Computed values

[DFT-HSE06] triclinic CrVMoO7 in No. 2, manganese at the chromium position (Mn_Cr), 1 in 4: lattice parameter along the a axis = 5.508 angstrom, length of lattice vector b = 6.705 angstrom, c = 7.827 angstrom, mean dopant–neighbour distance over the 6 closest atoms = 1.998 angstrom, volume change per atom = 0.932 %
[DFT-r2SCAN] Sc6Sn2S in P-3m1: lattice parameter along the a axis = 6.538 angstrom, c = 5.349 angstrom, calculated density = 4.522 g/cm^3, mean nearest-neighbour distance = 2.616 angstrom, average distance between Sn and its 12 nearest neighbours = 3.237 angstrom
[DFT-r2SCAN] monoclinic HfTiGe2O8 in No. 3, silicon at the germanium position (Si_Ge) (site 1 of 2), 1 in 8: lattice parameter along the a axis = 4.535 angstrom, length of lattice vector b = 5.435 angstrom, c = 4.892 angstrom, mean dopant–neighbour distance over the 6 closest atoms = 1.826 angstrom, volume change per atom = -1.003 %
[DFT-r2SCAN] orthorhombic CsNa2H2F in No. 71: lattice parameter along the a axis = 4.146 angstrom, length of lattice vector b = 4.580 angstrom, c = 11.75 angstrom